DFT results

Crystal & Symmetry & Theory & Density [g cm⁻³] & Energy relative to competing phases [meV atom⁻¹] & Energy of cohesion [eV atom⁻¹] \\
\hline
CdS2O7 & C2 & r2SCAN & 3.42 & 16 & 4.09 \\